Calculated properties

CoPt₈Cu₂ in C2/m, No. 12 was studied in r2SCAN, where its formation energy equals -0.11 eV/atom.
Within r2SCAN, CoPd₃Al₆ in P3m1, No. 156 is found to have a formation energy of -0.68 eV/atom.
Ag₄Zn₂Al₅ in C2/m, No. 12 was studied in r2SCAN, where its formation energy equals -0.01 eV/atom.
Within r2SCAN, La₃MgIr₈ in R3m, No. 160 is found to have a formation energy of -0.63 eV/atom.
Within r2SCAN, LaScPd₂Zn₂ in P3̄m1, No. 164 is found to have a formation energy of -0.70 eV/atom.
Within r2SCAN, K₃PmDy₂O₆ in C2/m, No. 12 is found to have a formation energy of -2.98 eV/atom.
Within r2SCAN, TlCuZrSe₃ in Cmcm, No. 63 is found to have a formation energy of -1.03 eV/atom.
Within r2SCAN, Nd2OSeF2 in P63/m is found to have a formation energy of -3.69 eV/atom.
Within r2SCAN, SrCoIrSi₂ in I4̄m2, No. 119 is found to have a formation energy of -0.70 eV/atom.
K₄(O₂)₆Br in Im3̄, No. 204 was studied in r2SCAN, where its formation energy equals -0.70 eV/atom.
Cs₂Cu₃ZrF₁₂ in P2₁/m, No. 11 was studied in r2SCAN, where its formation energy equals -2.77 eV/atom.
K₄LiPa₃S₈ in R3̄m, No. 166 was studied in r2SCAN+rVV10, where its formation energy equals -1.75 eV/atom.
Within r2SCAN, MgPdPtZn in F4̄3m, No. 216 is found to have a formation energy of -0.72 eV/atom.
CeIr2Si in I41/amd was studied in r2SCAN, where its formation energy equals -1.09 eV/atom.
Within r2SCAN, SrSnF₆ in R3̄, No. 148 is found to have a formation energy of -3.32 eV/atom.
C₄H₄CuN₄O₆ in Pmna, No. 53 was studied in r2SCAN+rVV10, where its formation energy equals -0.22 eV/atom.